Simulation summary

With r²SCAN+rVV10, we obtain for YSc2In3Se6 (C2/m) a rms displacement at 298 K (In, a) of 0.162 Å, a rms displacement at 298 K (In, b) of 0.163 Å, a rms displacement at 298 K (In, c) of 0.240 Å, a rms displacement at 298 K (Se, a) of 0.100 Å, a rms displacement at 298 K (Se, b) of 0.101 Å and a rms displacement at 298 K (Se, c) of 0.112 Å.
With r²SCAN with spin–orbit coupling, we obtain for Pt3Si (C2/m, No. 12) (remark: The undoped crystal's own electrons and holes change the coefficient by 10 μV/K or more up to 10²¹ per cm³ at 300 K, up to 10²¹ at 600 K and up to 10²¹ at 900 K, and the second set's often at heavier doping and lower temperature too. Those values hang on the overlap, and on giving electrons and holes the same relaxation time) a undoped Seebeck coefficient (300 K) of 7 μV/K, a undoped Seebeck coefficient (600 K) of 13 μV/K and a undoped Seebeck coefficient (900 K) of 9 μV/K.
With DFT-r2SCAN, we obtain for CrSbTe (P213, No. 198) (T/K = 300) a cubic forces at classical thermal displacements percent of harmonic of 17, a four phonon percent of heat carrying phonons scattering of 6 and a tunnelling percent of conductivity of 1.
Calculations on positive charge carriers (holes) in wurtzite-derived Mg2PN3 with PBEsol on HSE06 bands yield a highest phonon energy of 140 meV.